Computed values

* LaZnSi [P63/mmc]: DFT (r2SCAN) ρλ product along [001] 21.99 10⁻¹⁶ Ω m²
* SrCa2LaNi [P4/mmm]: DFT (r2SCAN) ρλ product along [001] 21.30 10⁻¹⁶ Ω m²
* Y2NiPtC [P4/mmm]: DFT (r2SCAN) ρλ product along [001] 8.855 10⁻¹⁶ Ω m²
* ZrNi4Ag [F-43m], (001) biaxial strain, ε = +1.2%: DFT-PBEsol ρλ product along [001] 12.18 10⁻¹⁶ Ω m², strain energy Es 3.525 meV per atom, average in-plane stress (σxx + σyy)/2 (tensile > 0) 3.591 GPa
* BaSr2GaO [P4/mmm]: DFT (r2SCAN) ρλ product along [001] 31.04 10⁻¹⁶ Ω m²
* CaMgSi2Al [I-4m2], constrained to the CaMgGa2Al lattice: DFT-PBEsol ρλ product along [001] 8.627 10⁻¹⁶ Ω m²
* Ca2YCu3 [P4/mmm]: DFT (r2SCAN) ρλ product along [001] 17.62 10⁻¹⁶ Ω m²
* BaPd2Al3 [P6/mmm], constrained to the BaCu2Al3 lattice: DFT-PBEsol ρλ product along [001] 8.604 10⁻¹⁶ Ω m²
* Y3InN [Pm-3m], +2.25% biaxial strain in the (001) plane, other dimensions held: DFT (r2SCAN) ρλ product along [001] 24.47 10⁻¹⁶ Ω m², strain energy Es 15.20 meV per atom, average in-plane stress (σxx + σyy)/2 (tensile > 0) 4.559 GPa
* hexagonal close-packed rhodium metal, under 8 GPa: DFT-PBEsol ρλ product along [001] 2.613 10⁻¹⁶ Ω m²
* LaCo2B2 [I4/mmm], under 3 GPa: SG4 ρλ product along [001] 10.01 10⁻¹⁶ Ω m²
* CaLuNi2As2 [P-3m1]: DFT (r2SCAN) ρλ product along [001] 1574 10⁻¹⁶ Ω m²
* BaCdGe [P63/mmc], constrained to the BaAuGe lattice: DFT-PBEsol ρλ product along [001] 85.52 10⁻¹⁶ Ω m²
* ScPt3Al2 [P4/mmm]: DFT-PBEsol ρλ product along [001] 19.37 10⁻¹⁶ Ω m²
* MgRh2PtB [P4/mmm]: DFT (r2SCAN) ρλ product along [001] 13.14 10⁻¹⁶ Ω m²
* WPtRh [I4mm]: r²SCAN+rVV10 ρλ product along [001] 19.04 10⁻¹⁶ Ω m²